DFT results

LDA predicts that a sheet of Sc2Ge2Se5 (P-3m1) (2 layers) has an ionisation energy of 6.08 eV.
HSE06@PBE gives a (110) film of GaP (about 10 Å thick) an ionisation energy of 5.75 eV.